First-principles data

Task: estimate the HSE result for SnSiGeSe₆ (C2).
Answer: computed bandgap 2.2 eV

Q: What does HISS+SOC give for TlCs₂Sb (Imm2)?
A: The computed bandgap is 0.5 eV.

Task: estimate the HISS result for the pyroxene-type GaBiO₃ (001) surface (d_slab = 19.8 Å).
Answer: computed bandgap 3.6 eV

Task: estimate the r²SCAN result for the Hg₂Yb (112̄0) surface (P6/mmm) (d_slab = 9.7 Å).
Answer: computed bandgap 0.0 eV

Task: estimate the HSE result for the ZnNiPt₂ (100) surface (I4/mmm) (d_slab = 5.8 Å).
Answer: computed bandgap 0.0 eV

Task: estimate the r²SCAN result for Ag2Pd4Al (P1).
Answer: computed bandgap 0.0 eV

Task: estimate the LDA result for the InLaOSe₂ (100) surface (P4/nmm) (d_slab = 8.2 Å).
Answer: computed bandgap 1.3 eV

Task: estimate the r2SCAN+rVV10 result for the (100) surface of Ti4NbN4 (I4/m) (10.0 Å film).
Answer: computed bandgap 0.0 eV

Q: What does r2SCAN+SOC give for the (110) surface of Ir3Zn7 (C2/m) (14.7 Å film)?
A: The computed bandgap is 0.0 eV.

Q: What does WC give for a (001)-oriented slab of PdTiP (roughly 11 angstroms thick, using the ordered phase's crystallographic axes, outermost titanium atoms replaced by hafnium)?
A: The computed bandgap is 0.0 eV.

Q: What does HSE give for SrAgAuSnSe4 (C2)?
A: The computed bandgap is 1.3 eV.

Task: estimate the SG4 result for ZnCu₂GeTe₄ (C2).
Answer: computed bandgap 0.0 eV

Task: estimate the HSE12 result for a (0001)-oriented slab of Sn₃Ni₂ (≈11 Å thick, Ni → Pd substitution at the outermost Ni sites).
Answer: computed bandgap 0.0 eV

Q: What does HSE12s give for CoPS (Pca2₁)?
A: The computed bandgap is 2.3 eV.
Experimentally, CoPS (pyrite-type derivative, tetragonal) has a band gap of 0.4 eV (298 K).

Q: What does GGA-PBEsol give for the (010) surface of Sc6BiSe3 (P21/m) (5.8 Å film)?
A: The computed bandgap is 0.0 eV.

Q: What does HSE give for the SnCo₃Ta₂ (101̄0) surface (P6₃/mmc) (d_slab = 12.9 Å)?
A: The computed bandgap is 0.0 eV.